Calculated properties

compound & space group & system & theory & result \\
\hline
cubic perovskite BaFeO3 & - & point defect Zr(Ba), 1-in-8 replacement & GGA-PBEsol & a 3.873 Å; average bond length at the dopant site (12 nearest neighbors) 2.573 Å; per-atom volume change ΔV/V0 -1.360 % \\
HfW3N2 & P4mm, No. 99 & - & HSE & enthalpy of formation -0.57 eV/atom \\